Q: What does PBEsol ΔSCF on r2SCAN+rVV10 geometries give for a surface Ru atom (bonded to H and 9 Ru, and to Si of the adsorbate; 0.1 Å above the adsorbate-free surface's top heavy atom) beside reacted SiHMe3 (split into C3H9Si (on Ru) and H (on Ru)) on bare Ru(0001) slab (θ = 0.99 nm⁻²) (remark: its lab check passed, but had no case like this; other products may be lower)?
A: The Ru 3d5/2 core-electron binding energy (CEBE) from EF on a scale anchored to one measured line is 279.60 eV and the Ru 3d5/2 core-level shift with respect to the substrate line is -0.39 eV.